First-principles data

r²SCAN+rVV10 gives the reaction Hf-O + HBr → Hf-Br + H-O of one molecule with one Hf-O bond in amorphous Hf2Si2O5N2 network (at one 2.27 Å bond picked as typical, with the attacked Hf bonded to 5 O and 2 N, and the leaving O to 3 Hf at angles of 101° and 106° to the bond, in the product) (remark: a learned potential made the glass; other bonds change too; the molecule falls apart with no barrier; the attacked bond doesn't fully break) a distance from the attacked Hf to the leaving O of 2.59 Å, a distance from the attacked Hf to the molecule's Br of 2.72 Å, a distance from the molecule's Br to the transferred H of 4.16 Å and a distance from the leaving O to the transferred H of 1.00 Å.
r²SCAN+rVV10 predicts that the reaction Hf-O + HBr → Hf-Br + H-O of one molecule with one Hf-O bond in amorphous HfSiO4 (at one 2.17 Å bond picked as typical, with the attacked Hf bonded to 6 O, and the leaving O to 3 Hf at angles of 104° and 121° to the bond, in the product) (remark: a learned potential made the glass; other bonds change too; the molecule falls apart with no barrier) has a distance from the attacked Hf to the leaving O of 2.69 Å, a distance from the attacked Hf to the molecule's Br of 2.89 Å, a distance from the molecule's Br to the transferred H of 2.05 Å and a distance from the leaving O to the transferred H of 0.99 Å.
r²SCAN+rVV10 gives the reaction Hf-O + NH3 → Hf-NH2 + H-O of one molecule with one Hf-O bond in amorphous La2Hf2O7 network (at one 2.02 Å bond picked as typical, with the attacked Hf bonded to 6 O, and the leaving O to 2 Hf and 1 La at angles of 104° and 138° to the bond, with the molecule beside it, before it reacts) (remark: a learned potential made the glass; other bonds change too) a distance from the attacked Hf to the leaving O of 2.03 Å, a distance from the attacked Hf to the molecule's N of 3.20 Å, a distance from the molecule's N to the transferred H of 1.02 Å and a distance from the leaving O to the transferred H of 2.16 Å.